Computed values

[SevenNet-0 (machine-learned potential)] CuCrS2 (space group R3m), neutral S-on-Cu antisite, 28-atom cell, from the pure elements: defect formation enthalpy ΔH_f = 1.68 eV
[LDA] skutterudite CoP3, zinc incorporated on the cobalt sublattice, 12.5% Zn doping: average DOS within approximately ±0.4 eV of the Fermi level = 0.172 states/eV per atom